Calculated properties

Calculations on trigonal Ba6NiAu (P-31c, #163) with MS1 (remark: doubtful: it includes the strain energy of another functional's geometry) yield an E_f of -0.2 eV/atom.
With r²SCAN, we obtain for hexagonal Mg2Co3Ga (P6_3/mmc, #194) (remark: doubtful: it includes the strain energy of another functional's geometry) an E_f of -0.2 eV/atom.
Calculations on Mg2Sn2GeO8 (C2/m) with r2SCAN+rVV10 yield an E_f of -2.1 eV/atom.
Calculations on trigonal In3Al3NP5 (P3m1, #156) with SCAN+rVV10 yield an E_f of -0.4 eV/atom.
With BEEF-vdW, we obtain for trigonal SiBiTe3 (P-31m, #162) an E_f of -0.2 eV/atom.
With r²SCAN, we obtain for monoclinic CsVCl6 (C2/m, #12) an E_f of -1.5 eV/atom.
Calculations on Ca2NiCu (R3m) with WC yield an E_f of -0.1 eV/atom.
Calculations on hexagonal ordered YTe0.5S0.5 (P6_3/mmc, #194) with vdW-DF2 (remark: doubtful: it includes the strain energy of another functional's geometry) yield an E_f of -1.7 eV/atom.
Calculations on AuSn4Sb (C2/c) with PET-OMAD-S (machine-learned potential) yield an E_f of 0.0 eV/atom.
Calculations on monoclinic HfSnS4 (P2_1/m, #11) with PBEsol (remark: doubtful: it includes the strain energy of another functional's geometry) yield an E_f of -1.1 eV/atom.
With rVV10, we obtain for orthorhombic WSeTe (Pmmn, #59) an E_f of -0.2 eV/atom.
With PBEsol, we obtain for orthorhombic Ti5MoMn6 (Immm, #71) an E_f of -0.3 eV/atom.